First-principles data

Th3Si2 (P4/mbm), -1% biaxial strain in the (100) plane / SevenNet-l3i5 (machine-learned potential) / strain energy 2.131 meV/atom / average in-plane stress (tensile positive) -1.342 GPa
10H-zinc sulphide, +0.8% biaxial strain in the (0001) plane / Stillinger-Weber (force field) / strain energy 0.747 meV/atom / average in-plane stress (tensile positive) 0.752 GPa
marcasite-type ruthenium diantimonide, -1% biaxial strain in the (001) plane / r2SCAN / strain energy 4.658 meV/atom / average in-plane stress (tensile positive) -3.458 GPa
rocksalt sodium iodide, +2.4% biaxial strain in the (001) plane / MACE-MPA-0 (machine-learned potential) / strain energy 3.580 meV/atom / average in-plane stress (tensile positive) 0.643 GPa
ordered Zr₀.₅Ti₀.₅Sn (Pmn2₁, No. 31), -2.25% biaxial strain in the (010) plane / r2SCAN / strain energy 8.231 meV/atom / average in-plane stress (tensile positive) -2.669 GPa
Mg2TiSn3O10 (Cm), +0.75% biaxial strain in the (001) plane / rigid-ion Morse (force field) / strain energy 1.457 meV/atom / average in-plane stress (tensile positive) 2.442 GPa
cubic perovskite RbZnF3 (Pm-3m), +1% biaxial strain in the (111) plane / SevenNet-l3i5 (machine-learned potential) / strain energy 1.144 meV/atom / average in-plane stress (tensile positive) 1.236 GPa
SnGeSi (P3m1, No. 156), -3% uniaxial strain along [11-20], other dimensions held / GFN1-xTB (tight binding) / strain energy 7.407 meV/atom / uniaxial normal stress (compression negative) -3.010 GPa
Sn₂Ge₂SeTe₃ (Cm, No. 8), +1.6% uniaxial strain along [001], other dimensions held / PET-OMat-S (machine-learned potential) / strain energy 1.002 meV/atom / uniaxial normal stress (compression negative) 0.676 GPa
ZrTaNbVC₄ (R3m, No. 160), +2% biaxial strain in the (0001) plane / r2SCAN+D3(BJ)-ATM+SOC (remark: doubtful: it includes the strain energy of another functional's geometry) / strain energy 8.757 meV/atom
MoZrSe₄ (P6̄m2, No. 187), +2% biaxial strain in the (0001) plane / LDA / strain energy 9.327 meV/atom / average in-plane stress (tensile positive) 3.583 GPa
YAl₄N₅ (R3̄m, No. 166), +1% biaxial strain in the (10-10) plane / PET-MAD-S 1.6+D3(BJ) (machine-learned potential) / strain energy 2.858 meV/atom / average in-plane stress (tensile positive) 4.831 GPa
Ta₂CoNiSi₂ (R3m, No. 160), +1.12% shear strain between [11-20] and [1-100] / PET-OMat-S (machine-learned potential) / strain energy 0.582 meV/atom / shear component of the stress tensor 1.074 GPa
rhombohedral BFO (R3c, No. 161), +2% uniaxial strain along [0001] / MACE-MPA-0 (machine-learned potential) (remark: not the ground state) / strain energy 1.949 meV/atom / uniaxial normal stress (compression negative) 2.418 GPa
ordered Zr₀.₁₂₅Ti₀.₈₇₅N (P2/m, No. 10), +2.4% uniaxial strain along [001] / GFN1-xTB (tight binding) / strain energy 5.227 meV/atom / uniaxial normal stress (compression negative) 6.723 GPa
LaFe₃Si₂ (P6/mmm, No. 191), +2.4% biaxial strain in the (0001) plane, other dimensions held / rSCAN (remark: doubtful) / strain energy 12.99 meV/atom
cadmium metastannate (C2/m, No. 12), -1.2% uniaxial strain along [010] / r2SCAN / strain energy 1.297 meV/atom / uniaxial normal stress (compression negative) -2.371 GPa
Li4AgInSn2 (R-3m), +1.5% uniaxial strain along [11-20] / PET-OMat-S (machine-learned potential) / strain energy 0.371 meV/atom / uniaxial normal stress (compression negative) 0.478 GPa
BiSb3SeTe5 (R3m), +1.5% shear strain between [100] and [010] / MACE-MPA-0+D3(BJ) (machine-learned potential) / strain energy 0.485 meV/atom / shear component of the stress tensor 0.331 GPa
ordered Si₀.₅Ge₀.₅ (Imm2, No. 44), +0.8% uniaxial strain along [100] / GFN1-xTB (tight binding) / strain energy 0.482 meV/atom / uniaxial normal stress (compression negative) 0.832 GPa
Co₂PtNi₂ (R3̄m, No. 166), +1.6% biaxial strain in the (0001) plane, other dimensions held / EAM (force field) / strain energy 7.411 meV/atom / average in-plane stress (tensile positive) 5.968 GPa
Bi2Te3 (R-3m), +2% biaxial strain in the (0001) plane / PET-OMAD-S+D3(BJ) (machine-learned potential) / strain energy 2.842 meV/atom / average in-plane stress (tensile positive) 0.717 GPa
ordered Sn₀.₇₅Ge₀.₂₅O (Cm, No. 8), +1% uniaxial strain along [001] / rev-vdW-DF2 / strain energy 0.411 meV/atom / uniaxial normal stress (compression negative) 0.272 GPa
boron nitride (Fmm2, No. 42), -2.4% biaxial strain in the (010) plane / rev-vdW-DF2 / strain energy 37.33 meV/atom / average in-plane stress (tensile positive) -29.17 GPa